* (11-20) hexagonal BaCdOPo surface (P63mc), 4.5 Å film: HSE06 theoretical minimum direct band gap 2.795 eV
* NaLiTe (Pnma): HSE06 theoretical minimum direct band gap 3.183 eV
* (001) monoclinic InSnI3 surface (C2/m), 11.6 Å film: r²SCAN-L theoretical minimum direct band gap 1.943 eV
* (110) cubic PdTl2F6 surface (Fm-3m), 12.1 Å film: HSE06 theoretical minimum direct band gap 3.792 eV